{"compound": "trigonal PdPtSbSn", "space_group": "P3m1", "method": "PET-OMAD-S (machine-learned potential)", "bulk modulus [GPa]": 120}